DFT results

Formula & Symmetry & System & Theory & Remark & Result \\
\hline
hexagonal La$_2$O$_3$ & P-3m1, no. 164 & N$_{\mathrm{O}}$–Zr$_{\mathrm{La}}$ pair, charge 0, at a 4-fold site of O, C3v symmetry, local vibrational mode: the 2nd highest of 2, mostly of atoms other than the defect's N & DFT (r2SCAN) & its lab check passed, but had no case like this; may lie within the host's longitudinal optical band & isotope shift of the harmonic wavenumber (¹⁵N in place of ¹⁴N at the defect's N) -2.0 cm-1 \\
regular Si-O bond near the interface of HfO2/nitrided SiO2 on Si(001) & - & 1.4 Å into the amorphous SiO2 from interface 2, the first interface of SiO2 with HfO2, total charge 0, reaction: Si-O + H2O → Si-OH + H-O & RPBE & one path at one site in one model; not checked against measurements & energy of the transition state relative to the neutral site alone and H2O in the gas 1.43 eV; energy of the final state relative to the neutral site alone and H2O in the gas 0.96 eV \\
SiCl adsorbed on (112)-oriented, Si-terminated tetragonal WSi$_2$ after prior adsorption of 12.1 O atoms/nm² & - & 1.24 nm² cell & rev-vdW-DF2 & the surface itself rearranges; the layer rearranges into a higher form than its reference, and a lower one may exist; an adsorbed state may be short-lived; may include a further rebuilding of the surface & shortest bond from adsorbate Si to surface Si 2.35 Å; shortest bond from adsorbate Si to surface W 2.63 Å; Si-Cl bond length within the adsorbate 2.13 Å \\
otherwise bare anatase TiO$_2$(001) slab carrying 10.9 adsorbed HBr per nm² & - & 1.28 nm² cell & r2SCAN+rVV10 & a lower structure may exist; a rebuilt layer, which a real surface needn't reach; the starting surface has a lower form & highest occupied level of the slab's upper half (relative to vacuum) -7.03 eV; lowest unoccupied level of the slab's upper half (relative to vacuum) -5.35 eV \\